Simulation summary

crystal & symmetry & functional & remark & result \\
\hline
Sc$_2$CaSi$_2$ & P2/c & r2SCAN & the magnetic order is undecided & net magnetic moment μ 0.1 Bohr magnetons per atom \\
Mn$_3$Ti$_3$GeSi$_2$ & P-6 & r2SCAN & - & theoretical density 5.54 g/cm3; decomposition energy (negative if stable) 0 meV per atom; E$_{coh}$ per atom 4.75 eV/atom; total DOS at the Fermi energy 0.45 per eV per atom \\